Formula; Space group; Functional; Electron work function [eV]
YTaN2(012) surface; Pnma; r2SCAN meta-GGA; 2.77